Compound	System	Theory	Remark	0 K thermochemical threshold energy [eV]
gas-phase dissociative ionization e⁻ + ScCl2(NEt2) → ScCl(NEt2) + Cl⁺ + 2 e⁻	-	ωB97M-V//ωB97X-D3(BJ)	not checked against measurements	18.29
gas-phase dissociative electron attachment e⁻ + BPhCl2 → BCl2 + Ph⁻	-	PBE0-D3(BJ)//ωB97X-D3(BJ)	not checked against measurements	4.05
gas-phase ion-pair formation e⁻ + Nb(O)H(OiPr)2 → Nb(O)H(OiPr)⁻ + OiPr⁺ (rearranged) + e⁻	-	ωB97M-V//ωB97X-D3(BJ)	not checked against measurements; a ground state's spin is unsure	9.32
gas-phase dissociative ionization e⁻ + Hnacnac → nacnac + H⁺ + 2 e⁻	parent molecule: N,N'-dimethyl-2,4-pentanediimine (enamine), nacnac: the neutral radical of the N,N'-dimethyl-2,4-pentanediiminato ligand	CCSD(T)//ωB97X-D3(BJ)	-	17.46
gas-phase dissociative ionization e⁻ + AlBr3(py) → AlBr2(py)⁺ + Br + 2 e⁻	py: pyridine	CCSD(T)//ωB97X-D3(BJ)	not checked against measurements	10.04
reaction Cr(CO)5(PH3)(g) + e⁻ → Cr(CO)5⁻(g) + PH3⁺(g) + e⁻	-	PBE0-D3(BJ)//ωB97X-D3(BJ)	not checked against measurements	9.09
loss of neutral Me-amd from TiCl3(Me-amd) by dissociative electron attachment in the gas phase, forming TiCl3⁻	Me-amd: N,N'-dimethylacetamidinato	ωB97M-V//ωB97X-D3(BJ)	not checked against measurements	1.17
gas-phase dissociative electron attachment e⁻ + InMe3(C2H4) → InMe2(C2H4)⁻ (as loosely held pieces) + CH3	-	PBE0-D3(BJ)//ωB97X-D3(BJ)	not checked against measurements	1.60
gas-phase dissociative electron attachment e⁻ + Ge(hmds)(OH) → Ge(hmds)⁻ + OH	hmds: bis(trimethylsilyl)amido	ωB97M-V//ωB97X-D3(BJ)	not checked against measurements	3.59
gas-phase dissociative electron attachment e⁻ + In(NH2)(NHtBu)2 → In(NHtBu)2⁻ + NH2	-	B2GP-PLYP-D3(BJ)//ωB97X-D3(BJ)	not checked against measurements	1.05
gas-phase dissociative ionization e⁻ + Mo(NtBu)(NMe2)2 → Mo(NtBu)(NMe2) + NMe2⁺ (rearranged) + 2 e⁻	-	B2GP-PLYP-D3(BJ)//ωB97X-D3(BJ)	not checked against measurements; a ground state's spin is unsure	9.17
gas-phase dissociative ionization e⁻ + ScCl3(NMe3) → ScCl2(NMe3)⁺ + Cl + 2 e⁻	-	r2SCAN-D4//ωB97X-D3(BJ)	not checked against measurements	11.24
gas-phase dissociative electron attachment e⁻ + NbO(OH)(OiPr)2 → NbO(OiPr)2 + OH⁻	-	ωB97M-V//ωB97X-D3(BJ)	not checked against measurements	3.38
gas-phase dissociative electron attachment e⁻ + Mg(NMe2)2 → Mg(NMe2)⁻ + NMe2	-	CCSD(T)//ωB97X-D3(BJ)	not checked against measurements	1.75
the gas-phase dissociative ionization e⁻ + WO(NMe2) → WO + NMe2⁺ (rearranged) + 2 e⁻	-	r2SCAN-D4//ωB97X-D3(BJ)	not checked against measurements; a ground state's spin is unsure	9.86
gas-phase dissociative ionization e⁻ + GaMe3(thf) → GaMe3 + THF⁺ + 2 e⁻	thf: tetrahydrofuran	B2GP-PLYP-D3(BJ)//ωB97X-D3(BJ)	not checked against measurements	10.00
gas-phase dissociative ionization e⁻ + GaMe3(NHMe2) → GaMe2(NHMe2)⁺ + CH3 + 2 e⁻	-	CCSD(T)//ωB97X-D3(BJ)	not checked against measurements	8.15
gas-phase dissociative electron attachment e⁻ + ScEt2(NH2) → ScEt(NH2) + C2H5⁻	-	PBE0-D3(BJ)//ωB97X-D3(BJ)	not checked against measurements	3.13
gas-phase dissociative electron attachment e⁻ + Se(NH2)(NHtBu) → Se(NH2) + NHtBu⁻	-	r2SCAN-D4//ωB97X-D3(BJ)	not checked against measurements	1.35
gas-phase ion-pair formation e⁻ + Cu(nacnac)(PF3) → Cu(PF3)⁻ + nacnac⁺ (rearranged) + e⁻	nacnac: N,N'-dimethyl-2,4-pentanediiminato	r2SCAN-D4//ωB97X-D3(BJ)	not checked against measurements	7.78
gas-phase dissociative electron attachment e⁻ + ScEt2(NH2) → ScEt2⁻ + NH2	-	B2GP-PLYP-D3(BJ)//ωB97X-D3(BJ)	not checked against measurements	3.70
the gas-phase dissociative electron attachment e⁻ + PdH(hfac) → Pd(hfac)⁻ + H	hfac: hexafluoroacetylacetonato	ωB97M-V//ωB97X-D3(BJ)	not checked against measurements	0.27
gas-phase dissociative ionization e⁻ + Te(NH2)(NHtBu) → Te(NH2) + NHtBu⁺ (rearranged) + 2 e⁻	-	PBE0-D3(BJ)//ωB97X-D3(BJ)	not checked against measurements	7.02
the gas-phase dissociative electron attachment e⁻ + SbCl3(py) → SbCl2(py) + Cl⁻	py: pyridine	B2GP-PLYP-D3(BJ)//ωB97X-D3(BJ)	not checked against measurements	-0.07